Computed values

| Crystal | Case | Functional | Remark | Result |
|---|---|---|---|---|
| Q³ α-cristobalite SiO2(101) surface (4.9 SiOH nm⁻²) | band of the Hf-N stretch of N bonded to two C and Hf (mixed with the rock of CH3 bonded to N; symmetric N-C stretch of CH3 bonded to N; 2 modes per cell) at the reacting site after the step B-O-H* + Hf(NMe2)4 → B-O-Hf(NMe2)3* + HNMe2 (earlier: BCl3 binds at O-H and loses Cl as HCl, then H2O replaces the grafted group's Cl with OH, releasing HCl (twice)), slab model with a cell area of 1.6 nm² | rev-vdW-DF2 | the product may have lower forms | average interatomic distance in the bonds that stretch 2.041 Å |
| OH/NH-terminated β-Si3N4(0001) (6.0 OH nm⁻², 6.0 NH nm⁻²) | band of the O-H stretch of OH bonded to Si (one mode per cell) at the reacting site after the step O-H* + HfCl4 → O-HfCl3* + HCl, slab model with a cell area of 1.5 nm² | HSE06-D3(BJ) | the product may have lower forms | average interatomic distance in the bonds that stretch 0.959 Å |
| Mo(110) (clean) | band of the antisymmetric C-H stretch of CH2 bonded to C and three Mo (one mode per cell) at the reacting site before the step Et* + H* → C2H6 (earlier: C2H6 dissociates at a bond to H), slab model with a cell area of 1.1 nm² | PBEsol | - | average interatomic distance in the bonds that stretch 1.145 Å |
| otherwise clean Si0.75Ge0.25(001)-2×1 | band of the Si-H stretch of SiH bonded to three Si (one mode per cell) at the reacting site before the step H* + H* → H2(g) (at the two atoms of one dimer (Si-H and Si-H)), 2.4 nm² cell | PBEsol | - | average interatomic distance in the bonds that stretch 1.505 Å |
| hydroxylated α-Al2O3(0001) with a bridging OH density of 15.3 nm⁻² | band of the O-H stretch of weakly hydrogen-bonded OH bonded to two Al (the lower in wavenumber of 2 such; one mode per cell) at the reacting site before the step O-SiMe3* + ZnEt2 → O-ZnEt* + SiMe3Et (earlier: SiMe3(NMe2) binds at O-H and loses NMe2 as HNMe2), slab model with a cell area of 1.4 nm² | r2SCAN+rVV10 | - | average interatomic distance in the bonds that stretch 0.957 Å; longitudinal Cartesian force constant between the bonded atoms 50.4 eV/Å²; H-bond length d(H···C) 2.28 Å |
| p(2×2)-O on Ru(0001) at a quarter monolayer in hcp hollows | band of the Ru-O stretch of O bonded to three Ru and Ti (the lower in wavenumber of 2 such; 2 modes per cell) at the reacting site after the step Ti(NMe2)4 → Ti(NMe2)3* + NMe2*, slab model with a cell area of 1.0 nm² | rev-vdW-DF2 | the product may have lower forms | average interatomic distance in the bonds that stretch 2.096 Å |
| Rh(111) (clean) | band of the C-O stretch of CO bonded to three Rh (one mode per cell) at the reacting site after the step Ni(CO)4 → Ni(CO)3* + CO*, slab model with a cell area of 1.0 nm² | r2SCAN+rVV10 | the product may have lower forms | average interatomic distance in the bonds that stretch 1.186 Å; longitudinal Cartesian force constant between the bonded atoms 75.6 eV/Å² |
| amorphous InGaZnO4 surface carrying 6.9 × 10¹⁴ OH/cm² | band of the O-H stretch of OH bonded to Ga and In (one mode per cell) at the reacting site before the step O-H* + TiCl4 → O-TiCl3* + HCl, slab model with a cell area of 1.2 nm² | r2SCAN+rVV10 | one small patch, and a learned potential made the glass | average interatomic distance in the bonds that stretch 0.965 Å; longitudinal Cartesian force constant between the bonded atoms 48.9 eV/Å² |
| Si(111) covered with hydrogen except at the reacting site | band of the Si-Si stretch of SiH bonded to two Cl and Si (mixed with the motion of the slab's own bonds; symmetric Si-Cl stretch of Cl bonded to Si; one mode per cell) at the reacting site after the step SiHCl3(g) → SiHCl2* + Cl* (at two neighbouring top atoms (bare Si and bare Si)), slab model with a cell area of 1.2 nm² | PBEsol | the product may have lower forms | average interatomic distance in the bonds that stretch 2.350 Å |
| clean, 2×1-reconstructed (001) face of germanium | band of the Si-H stretch of SiH2 bonded to C and Ge (2 modes per cell) at the reacting site after the step SiH3CH3(g) → SiH2CH3* + H* (at the two atoms of one dimer (bare Ge and bare Ge)), slab model with a cell area of 2.6 nm² | r2SCAN+rVV10 | the product may have lower forms | average interatomic distance in the bonds that stretch 1.488 Å; longitudinal Cartesian force constant between the bonded atoms 16.3 eV/Å² |
| clean (-111) surface of HfO2 in the monoclinic phase | band of the antisymmetric C-H stretch of CH3 bonded to N (the 2nd highest in wavenumber of 3 such; 2 modes per cell) at the reacting site after the step SiMe2(NMe2)2 → SiMe2(NMe2)* + NMe2*, slab model with a cell area of 1.3 nm² | PBEsol | the product may have lower forms | average interatomic distance in the bonds that stretch 1.106 Å |
| bare InAs(110) surface with no adsorbates | band of the symmetric C-H stretch of CH3 bonded to Si (3 modes per cell) at the reacting site after the step SiMe3(NMe2) → SiMe3* + NMe2*, slab model with a cell area of 1.6 nm² | r2SCAN+rVV10 | the product may have lower forms | average interatomic distance in the bonds that stretch 1.095 Å; longitudinal Cartesian force constant between the bonded atoms 29.8 eV/Å² |